Calculated properties

crystal, case, method, remark, ¹⁷O quadrupole coupling constant (C_Q) [MHz], η (EFG)
InGaZnO4 with an amorphous structure, "O atom (bonded to 2 In and 2 Ga; 3.74 Å from the defect) at interstitial H (charge +1; as a hydroxyl; nearest metals Zn at 2.2 Å, Zn at 2.4 Å, Zn at 2.7 Å, In at 2.7 Å and In at 2.9 Å)", r2SCAN meta-GGA, such values missed their lab check; a learned potential made the glass, -2.21, 0.88